Simulation summary

InSn2As in Pmmn, (021) surface by r²SCAN+rVV10 => WF 4.5 eV
(110)-oriented FeCo2Zn surface in Fm-3m, No. 225 by r²SCAN => WF 4.7 eV